Simulation summary

When an O atom (bonded to 1 Al at 1.74 Å and 2 Hf at 1.99 to 2.76 Å; 3.2 Å from the defect's centre; 1.3 Å into the amorphous Al2O3 from the interface) at an O vacancy (charge -2; 0.5 Å into the amorphous Al2O3 from the interface) in a stack of amorphous HfO2/amorphous Al2O3 heterostructure is calculated with HSE06 ΔSCF (remark: atoms' shifts narrowly missed their lab check; one small model of the interface), the core-level O 1s binding-energy shift (relative to the mean line inside the amorphous Al2O3 without the defect) is -1.13 eV. We ran PBEsol on HSE06 geometries on Cd on Si's site in zinc-blende SiGe (F-43m) (an ordered alloy, charge 0, spin 1, about C3v symmetry, nucleus: Ge with 4 Si at 2.40 to 2.41 Å, 3.81 Å from the atom with the most spin, mean of 6 alike) (remark: the ground state is unsure; probably depends on the cell's size; the isotropic part lacks core polarization) and found that its isotropic ⁷³Ge hyperfine coupling a is -2.12 MHz and its axial ⁷³Ge hyperfine coupling b (A∥ = a + 2b) is -0.84 MHz. When CH3CH2I(ads) on F-precovered Rh(111) with an F areal density of 9.9 × 10^14 cm⁻² (1.01 nm² cell) is calculated with r2SCAN+rVV10//rev-vdW-DF2 (remark: the same calculation in rev-vdW-DF2 missed its lab check on clean surfaces; the slab's lower magnetic state isn't used), the adsorption energy (negative if bound) is -1.89 eV and the change in adsorption energy from the clean surface (positive if weaker) is -0.32 eV. When an O atom (neighbours In at 2.15 Å (which has 5 O), In at 2.16 Å (6 O), In at 2.16 Å (6 O), In at 2.33 Å (6 O); 2.38 Å from the defect) at interstitial H (charge -1; as H on metal; nearest metals In at 1.7 Å, In at 2.2 Å, In at 2.6 Å, In at 2.8 Å and In at 2.9 Å) in In2O3 in the amorphous state is calculated with LAK on r2SCAN geometries (remark: such values missed their lab check; a learned potential made the glass; usually not the lowest form at this charge), the quadrupole coupling C_Q of ¹⁷O is 2.32 MHz and the field-gradient asymmetry η is 0.71.